First-principles data

r²SCAN+D3(BJ) predicts that C14H12Ag2F6N4S4 [P-1] has an average electron effective mass of 2.31 m_0.

rVV10 gives CClN [R3m, No. 160] an average electron effective mass of 1.00 m_0.

r²SCAN+D3(BJ) gives C16H8N2 [P-1, No. 2] (at 1 GPa) (remark: doubtful: the cell isn't fully relaxed) an average electron effective mass of 1.87 m_0.

GLLB-SC gives moganite (SiO2) [C2/c, No. 15] an average electron effective mass of 0.54 m_0. In the lab, SiO2 (amorphous) shows an electron mass of 0.5 m_e (film, tunnelling effective mass, thermally grown thin oxide, Fowler-Nordheim tunnelling).

GLLB-SC predicts that strontium lead zinc chloride (SrPbZn2Cl8) [I-4, No. 82] (remark: doubtful) has an average electron effective mass of 0.94 m_0.

HLE17 gives Ca5N2SeS [Cm, No. 8] an average electron effective mass of 0.48 m_0.

N12 predicts that strontium calcium molybdenum nitride (SrCa2MoN4) [Pmn2_1, No. 31] (at 2 GPa) (remark: doubtful) has an average electron effective mass of 1.45 m_0.

SCAN+rVV10 gives C9H11ClN2O [P-1] (remark: doubtful) an average electron effective mass of 4.83 m_0.

GGA-PBEsol gives tin zirconium oxide (SnZrO3) [P4mm, No. 99] (-1% uniaxial strain along [110]) an average electron effective mass of 0.33 m_0.

rVV10 gives HfTeHI [R3m] (+6.75% shear strain between [1-100] and [0001]) (remark: doubtful) an average electron effective mass of 0.51 m_0.

PBEsol+D3(BJ) gives AgCN [P6mm, No. 183] (remark: doubtful: it relaxed to a cell whose proportions differ from the given one's by over 8%) an average electron effective mass of 0.27 m_0.

GGA-PBEsol gives Pb3ZnSSe3 [Amm2] (remark: doubtful: the gap is so narrow that the bands may be inverted) an average electron effective mass of 0.16 m_0.

GGA-PBEsol predicts that Mg4ZnSeTe4 [I-4m2, No. 119] has an average electron effective mass of 0.16 m_0.

GGA-PBEsol gives Sr2P2O2Se3 [C2/m] (remark: doubtful) an average electron effective mass of 0.28 m_0.

HLE17 predicts that C26H10F2N4S2 [P-1, No. 2] (at 2 GPa) (remark: doubtful) has an average electron effective mass of 1.26 m_0.

r2SCAN meta-GGA predicts that rubidium sodium cadmium telluride (RbNaCdTe2) [Cm, No. 8] has an average electron effective mass of 0.22 m_0.